compound, space group, system, theory, remark, result, observed
Ti3HfCN3, R3m, +1.5% biaxial strain in the (0001) plane, r²SCAN, -, DOS within ~0.2 eV of E_F 0.360 states/eV per atom; energy relative to the unstrained structure 7.527 meV per atom; half-trace of the in-plane stress tensor (compression negative) 7.801 GPa, -
Ga3AlAs4, Pm, biaxially strained by +2% in the (001) plane, PBEsol, -, distance from As to its farthest first-shell neighbor 2.497 Å; strain along the (001) plane normal -0.837 %, -
Cs2BaV4O12, P4/mmm, -, PBEsol, -, direction-averaged hole mass m_h (harmonic mean) 2.780 mₑ, -
tetragonal perovskite BaTiO3, -, -, GW (G0W0@PBE), -, calculated lowest direct band-gap energy E_dir 3.737 eV, "smallest direct gap = 3.13 eV (tetragonal, single crystal, 298 K, from k^2 extrapolation, optical absorption edge)"
Ga5AlP3As3, Cm, +2% axial strain along [100] at fixed cross-section, PBEsol, -, average distance from each atom to its closest neighbor 2.398 Å; shortest bond length from Ga to its first coordination sphere 2.378 Å; distance from Ga to its farthest first-shell neighbor 2.471 Å, -
YBiSbO4Br, I4/mmm, biaxially strained by +0.75% in the (001) plane, PBEsol, -, energy relative to the unstrained structure 1.405 meV per atom; half-trace of the in-plane stress tensor (compression negative) 1.828 GPa, -
Ba3ZrTi2O9, Cmmm, +0.8% [100] uniaxial strain, rigid-ion Morse (force field), -, volume 13.5 Å³ per atom, -
ZrSn3O8, P2, -, mBJ, -, electron effective mass 0.41 mₑ, -
GaAlSb2, P-4m2, -, LAK, -, direction-averaged hole mass m_h (harmonic mean) 0.121 mₑ, -
BaPd2As2, C2/m, -, PBE, -, DOS within ~0.2 eV of E_F 0.476 states/eV per atom, -
GeSb2STe3, -, free-standing 2D crystal, RPBE, doubtful, CBM depth below vacuum 4.50 eV, -
NaV8O13, P1, -, PBE+U, -, E_form -2.45 eV/atom, -